DFT results

At the PBEsol level, InAl3N3Sb in Pm shows a formation enthalpy of -0.53 eV atom⁻¹. According to MS-B86bl, AgCu2Al in P4/mmm has a formation enthalpy of -0.13 eV atom⁻¹. At the r²SCAN level, WZnAl2 in I-4m2 shows a formation enthalpy of -0.12 eV atom⁻¹. According to PBEsol, ordered InP0.6As0.4 in R3m has a formation enthalpy of -0.20 eV atom⁻¹. At the HSE06 level, Ti5Ru in P4/mmm shows a formation enthalpy of -0.27 eV atom⁻¹. At the OFR2 level, Zr3InB4 in Pmmm shows a formation enthalpy of -0.79 eV atom⁻¹. According to LDA, Y2NiAg in Amm2 (remark: doubtful: it includes the strain energy of another functional's geometry) has a formation enthalpy of -0.30 eV atom⁻¹. According to BEEF-vdW, Rh2PtNiAl4 in R-3m has a formation enthalpy of -0.90 eV atom⁻¹. At the r²SCAN level, Pb2Ge3C in Cm shows a formation enthalpy of 0.55 eV atom⁻¹. At the HSE06 level, Ga3InN3As in P3m1 shows a formation enthalpy of -0.26 eV atom⁻¹. According to MACE-MPA-0 (machine-learned potential), BaPt3Cu2 in P6/mmm has a formation enthalpy of -0.48 eV atom⁻¹. At the r²SCAN+rVV10 level, Sc2AlN in P63/mmc shows a formation enthalpy of -1.30 eV atom⁻¹. At the r²SCAN level, VTiWSi6 in P2 shows a formation enthalpy of -0.43 eV atom⁻¹. According to PBEsol, Ti4CN2 in I4/mmm (remark: doubtful: two programs disagree under PBEsol) has a formation enthalpy of -1.44 eV atom⁻¹. At the SevenNet-l3i5 (machine-learned potential) level, SrAl4S7 in C2/c shows a formation enthalpy of -1.28 eV atom⁻¹. According to BEEF-vdW, Ba2SrCa7Zn2 in I4mm has a formation enthalpy of -0.06 eV atom⁻¹. At the r²SCAN level, Ti5Pt3 in Im-3m shows a formation enthalpy of -0.77 eV atom⁻¹. According to r²SCAN, Ir5ZnAl4 in P4/mmm has a formation enthalpy of -0.92 eV atom⁻¹. According to WC, Ba2BiI in R-3m (remark: doubtful: it includes the strain energy of another functional's geometry) has a formation enthalpy of -1.42 eV atom⁻¹. At the MACE-MPA-0 (machine-learned potential) level, Ge2O3 in P21/c shows a formation enthalpy of -1.49 eV atom⁻¹. At the PBEsol level, Ba2Co2RhAuB4 in C222 shows a formation enthalpy of -0.17 eV atom⁻¹. At the PET-OMAD-S (machine-learned potential) level, TaNbCu2Si4 in P4mm shows a formation enthalpy of -0.47 eV atom⁻¹. According to r²SCAN, Ga2AlInAs3Sb in Cm has a formation enthalpy of -0.40 eV atom⁻¹. At the PBEsol+D3 level, KGeSb in P63mc shows a formation enthalpy of -0.25 eV atom⁻¹.